DFT results

When the uncharged aqueous species [MoCl(OH)$_{3}$(H$_{2}$O)$_{2}$] (octahedral triplet, two unpaired electrons) is calculated with B3LYP-D4/C-PCM with 12 explicit outer waters, the average bond distance r(Mo–Cl) is 2.420 Å, the average Mo–OH bond length is 1.955 Å, the average Mo–OH₂ bond length is 2.200 Å, the number of hydrogen bonds accepted from the solute by outer-shell water molecules is 5 and the count of accepted hydrogen bonds from outer-sphere water is 5. When [MoO$_{3}$Cl]⁻ in aqueous solution (four-coordinate tetrahedral, total spin 0) is calculated with B3LYP-D4/C-PCM with 12 explicit outer waters, the average bond distance r(Mo–Cl) is 2.311 Å, the mean Mo–oxo bond distance is 1.730 Å, the number of hydrogen bonds accepted from the solute by outer-shell water molecules is 0.00 and the count of accepted hydrogen bonds from outer-sphere water is 6. We ran B3LYP-D4/C-PCM with 12 explicit outer waters on aqueous [MoOCl2(OH)2(H2O)]⁻ (octahedral, doublet) and found that its average bond distance r(Mo–Cl) is 2.474 Å, its mean Mo–oxo bond distance is 1.684 Å, its average Mo–OH bond length is 1.943 Å, its average Mo–OH₂ bond length is 2.467 Å, its number of hydrogen bonds accepted from the solute by outer-shell water molecules is 3 and its count of accepted hydrogen bonds from outer-sphere water is 5. We ran B3LYP-D4/C-PCM with 12 explicit outer waters on aqueous [MoO2Cl(OH)2]²⁻ (trigonal bipyramidal, doublet) and found that its average bond distance r(Mo–Cl) is 2.571 Å, its mean Mo–oxo bond distance is 1.765 Å, its average Mo–OH bond length is 2.006 Å, its number of hydrogen bonds accepted from the solute by outer-shell water molecules is 2 and its count of accepted hydrogen bonds from outer-sphere water is 8. We ran B3LYP-D4/C-PCM with 12 explicit outer waters on aqueous [MoCl(OH)3(H2O)2]⁻ (octahedral, quartet) and found that its average bond distance r(Mo–Cl) is 2.555 Å, its average Mo–OH bond length is 2.085 Å, its average Mo–OH₂ bond length is 2.205 Å, its number of hydrogen bonds accepted from the solute by outer-shell water molecules is 5 and its count of accepted hydrogen bonds from outer-sphere water is 8.